Simulation summary

[DFT-PBEsol] Si5GeP8 (space group R-3m): bulk modulus = 106 GPa